DFT results

r²SCAN+D4 gives the neutral In vacancy (V_In) (site 3 of 4) in In₄S₃Se₃ (No. 8) (30 atoms/cell) a total magnetic moment per cell of 1 Bohr magnetons and a maximum site-projected spin moment of 0.382 Bohr magnetons.